Computed values

## Ti2InN [P63/mmc]
DFT (PBE) results
density of states within about 0.2 eV of the Fermi energy: 0.562 states/eV per atom

## diamond cubic tin, +2.25% biaxial strain in (110), no Poisson relaxation
DFT (PBE) results
density of states within about 0.2 eV of the Fermi energy: 0.090 states/eV per atom